Simulation summary

* Ge$_5$Si (space group Imm2, No. 44), [100] axis strained uniaxially by -2%: DFT-PBEsol (remark: without LO-TO splitting) highest phonon wavenumber at q = 0 (without LO–TO splitting) 394 cm-1